We ran DFT-PBEsol on the (110) surface of Zr5MoRh4 [P4/mmm] (4.7 Å film) and found that its surface energy γ is 1.79 J/m^2.
When the (010) surface plane of monoclinic MgCd4Se2Te3 [Cm] (4.5 Å thick film) is calculated with DFT-PBEsol, the E_vac − E_CBM is 3.52 eV.
We ran hybrid DFT (HSE06) on the (110) surface plane of tetragonal Ni3AgAl4 [P4/mmm] (8.1 Å thick film) and found that its computed band-gap energy is 0.00 eV.
We ran DFT-PBEsol on orthorhombic GdLuO3 [Pnma] and found that its net spin moment is 1.40 μB/atom.
When the (001) surface plane of tetragonal Fe3Co2 [I4/mmm] (7.0 Å thick film) is calculated with BEEF-vdW (remark: doubtful: it includes the strain energy of another functional's geometry), the surface energy γ is 2.60 J/m^2.
When the (10-10) surface plane of rhombohedral W6Ag [R-3] (10.3 Å thick film) is calculated with vdW-DF-cx (remark: doubtful: it includes the strain energy of another functional's geometry), the surface energy γ is 3.17 J/m^2.
When a slab cut parallel to the (001) plane of Ba2PdGa2 (around 11 Å in thickness, indices relative to the ordered structure's axes) is calculated with hybrid DFT (HSE06), the WF is 2.43 eV.
When the (110) surface of La3AuS6 [P-1] (14.2 Å film) is calculated with PBEsol+D3 (remark: doubtful: it includes the strain energy of another functional's geometry), the surface energy γ is 0.81 J/m^2.
When a Ru-for-Ti substitution (RuTi) in monoclinic ZrTiSe4 [P2/m] (substituted fraction x = 1/4) is calculated with hybrid DFT (HSE06), the DOS within ~0.4 eV of E_F is 0.219 states/eV per atom, the DOS spin polarization near E_F is -8.42 %, the net magnetic moment of the simulation cell (spin only) is 1.086 μB and the largest local magnetic moment (spin contribution) is 0.890 μB.
When monoclinic ThTlTe2Br [P21/m] is calculated with DFT (r2SCAN), the formation enthalpy is -1.31 eV/atom.
When an Al-for-Ge substitution (AlGe) in orthorhombic CdSnGeO4 [Pmc21] (substituted fraction x = 1/4) is calculated with GAM (remark: doubtful: it includes the strain energy of another functional's geometry), the substitution energy E_sub is -2.05 eV.
We ran DFT (r2SCAN) on a Sb-for-Pb substitution (SbPb) (next to 6 Te) in triclinic Pb7S2Te5 [P-1] (substituted fraction x = 1/14) and found that its lattice parameter along the a axis is 4.521 Å, its lattice constant b is 10.05 Å, its lattice parameter c is 10.95 Å, its avg. dopant–NN distance (6 neighbors) is 3.116 Å and its change in cell volume per atom is -0.679 %.
When monoclinic Zr5TiN6 [C2/m] is calculated with HSE12s, the DOS within ~0.4 eV of E_F is 0.331 states/eV per atom.
We ran r²SCAN+D4 on the (10-10) surface plane of trigonal trisodium bismuthide (Na3Bi) [P-3c1] (13.5 Å thick film) and found that its E_vac − E_CBM is 3.32 eV.
When the neutral Se vacancy (VSe) (site 1 of 3) in orthorhombic Zn6SSe5 [Pmm2] (24-atom host supercell, chemical potentials taken from the elemental phases) is calculated with DFT-PBEsol, the formation energy E_f is 3.61 eV.
When the (11-20) surface plane of rhombohedral Ta2NbWC3 [R3m] (6.2 Å thick film) is calculated with vdW-DF-cx, the WF is 3.68 eV.
We ran TM on the neutral O vacancy (VO) in trigonal BaPdSbO6 [P312] (periodic cell with 27 atoms) and found that its DOS within ~0.4 eV of E_F is 0.525 states/eV per atom.
When a neutral S vacancy (site 8 of 8) in Mg2HgZn5S8 [P3m1] (64-atom cell) is calculated with DFT (r2SCAN), the computed largest energy gap near the Fermi level is 1.521 eV and the computed ε(lowest unoccupied) − ε(highest occupied) is 1.521 eV.
When the (10-11) surface of W4Ni9 [R-3m] (3.9 Å film) is calculated with DFT (r2SCAN), the surface energy γ is 2.74 J/m^2.
We ran DFT-PBEsol on the (100) surface plane of tetragonal GeSc2Te4 [I-4m2] (14.6 Å thick film) and found that its computed smallest direct gap is 0.584 eV.
We ran DFT-PBEsol on a neutral Zn-on-Mg antisite (site 2 of 2) in Mg6ZnAl [P3m1] (72-atom cell) and found that its DOS within ~0.4 eV of E_F is 0.397 states/eV per atom.
When the (001) surface plane of orthorhombic SrHN [Cmcm] (16.3 Å thick film) is calculated with hybrid DFT (HSE06), the E_vac − E_VBM is 3.24 eV.
We ran hybrid DFT (HSE06) on a Ni-for-Cu substitution (NiCu) in hexagonal AuCu3 [P63/mmc] (substituted fraction x = 1/18) and found that its DOS within ~0.4 eV of E_F is 0.245 states/eV per atom.
When Cu substituting for Be (site 2 of 2) in BeP2 [C2/c] (1 in 8) is calculated with mBJ, the computed largest energy gap near the Fermi level is 0.949 eV and the computed ε(lowest unoccupied) − ε(highest occupied) is 0.000 eV.
We ran DFT (r2SCAN) on the (11-20) surface plane of hexagonal Sc2CS [P63/mmc] (5.1 Å thick film) and found that its mean distance to the closest neighbouring atom is 2.265 Å, its slab thickness d between the centres of the outermost atoms is 4.127 Å and its minimum atomic pair distance r_min is 2.134 Å.
We ran AM05 on a Ca-for-Sn substitution (CaSn) in α-PbO2-type stannic oxide [Pbcn] (substituted fraction x = 1/8) (remark: doubtful: it includes the strain energy of another functional's geometry) and found that its substitution energy E_sub is 1.89 eV.
When orthorhombic CoNi14Cu [Amm2] is calculated with DFT-PBEsol, the lattice parameter along the a axis is 8.031 Å, the lattice constant b is 4.903 Å and the lattice parameter c is 8.486 Å.
When the (100) surface of SrGaN [P4/nmm] (13.2 Å film) is calculated with hybrid DFT (HSE06), the computed band-gap energy is 0.00 eV.
When the (100) surface plane of tetragonal Nb6MoRu [I4/mmm] (6.8 Å thick film) is calculated with DFT (r2SCAN) (remark: doubtful), the DOS within ~0.2 eV of E_F is 0.990 states/eV per atom.
When monoclinic Sr2AgPdNi4Au4 [C2] is calculated with BEEF-vdW (remark: doubtful: the average over energy may be far from the value at the Fermi level itself, and can even change the other way), the DOS within ~0.4 eV of E_F is 0.943 states/eV per atom.
We ran DFT (r2SCAN) on the (10-10) surface plane of trigonal CaSn2Te3 [P-3m1] (11.6 Å thick film) and found that its E_vac − E_VBM is 4.94 eV.
When Sb substituting for Se in HfSeH2 [R3m] (1 in 16) is calculated with DFT-PBEsol (remark: doubtful), the net magnetic moment of the simulation cell (spin only) is 0.190 μB and the largest local magnetic moment (spin contribution) is 0.035 μB.